Computed values

[HSE06+D3(BJ)] Sn₄SeS₅Te₂ in No. 1: theoretical smallest valence-to-conduction band gap at the same k-point = 0.543 eV
[DD-PBE0] C₁₀H₄F₂O₂S in No. 62: theoretical smallest valence-to-conduction band gap at the same k-point = 6.298 eV
[DFT (LDA)] HgCd₃Se₄ in No. 6, -3.6% biaxial strain in the (100) plane, other dimensions held (remark: doubtful: the gap is so narrow that the bands may be crossed or inverted): theoretical smallest valence-to-conduction band gap at the same k-point = 0.049 eV
[DFT-PBEsol] GaAlAg₂Se₄ in No. 82, -1.6% biaxial strain in the (001) plane: theoretical smallest valence-to-conduction band gap at the same k-point = 0.675 eV